DFT results

With r²SCAN+D4, we obtain for a (10$\bar{1}$0)-oriented surface of TlMg$_{2}$ (P$\bar{6}$2m, No. 189) (d$_{slab}$ = 21.1 Å) a DOS near E$_{F}$ (about ±0.2 eV) of 0.333 states/eV per atom.